Computed values

amorphous SiO2 with 4.1 OH per nm², reaction O-H* + O-Si(OEt)3* → (O)2Si(OEt)2* + EtOH (later ligand exchange; following O-H* + Si(OEt)4 → O-Si(OEt)3* + EtOH; the grafted Si is bonded to one O of the surface), 1.45 nm² cell / rev-vdW-DF2//r2SCAN+rVV10 (remark: r2SCAN+rVV10 missed its lab check on barriers; one patch of a glass that a learned potential made) / activation energy E_a 1.18 eV / backward barrier from the adsorbed products 0.57 eV
H-covered Si(110), reaction SiCl4(g) + H* → SiCl3* + HCl(g) (exchange with a surface group; the two bonds swap partners) at a surface Si atom, 1.25 nm² cell / rev-vdW-DF2//r2SCAN+rVV10 (remark: not checked against measurements) / E_a from the adsorbed state 2.59 eV / TS energy vs. separated reactants 2.30 eV / backward barrier from the adsorbed products 1.86 eV / maximum uphill energy along the full pathway through desorption, from any state to any later one 2.59 eV
β-Si3N4(0001) bearing 6.0 NH2 groups and 6.0 NH groups per nm², reaction N-H* + SiH(NMe2)3 → N-Si(NMe2)3* + H2 (first ligand exchange), 1.50 nm² simulation cell / ωB97M-V//r2SCAN+rVV10 (remark: r2SCAN+rVV10 missed its lab check on barriers) / E_a from the adsorbed state 2.15 eV / TS energy vs. separated reactants 1.46 eV / backward barrier from the adsorbed products 1.73 eV
hydrogen-covered Si0.5Ge0.5 (001) surface with 2×1 periodicity, apart from the reaction site, with in-plane lattice constrained to silicon (ε = −2.0%), reaction SiH2Cl2(g) → SiH2Cl* + Cl* (dissociative adsorption) at the two atoms of one dimer (bare Si and bare Si), 2.36 nm² simulation cell / RPBE//r2SCAN+rVV10 (remark: r2SCAN+rVV10 missed its lab check on barriers; one random arrangement of the alloy) / E_a from the adsorbed state 0.11 eV / TS energy vs. separated reactants 0.26 eV / barrier for the reverse reaction 1.83 eV / max(E_j − E_i) over all states i and later states j of the reaction path 0.26 eV